formula, symmetry, system, theory, lowest optical phonon at the zone centre (negative if imaginary) [cm⁻¹]
rhombohedral Ba₂GaAl intermetallic, #160, -, rVV10, 48.31
hexagonal TiS (titanium sulfide), #194, "ε_biax = -2.4% in the (10-10) plane, all other strains zero", HISS, 287.8
trigonal Cu₃NaSSe, #156, -, HSE06, 47.04
rhombohedral CSi₃, #160, -, PBEsol, 61.61